ScFe8Al3 intermetallic [P3m1], point defect Vac_Fe[0] (site 1 of 4), 36-atom simulation cell, with respect to the elemental phases; PET-OMat-S (machine-learned potential); E_form: 1.74 eV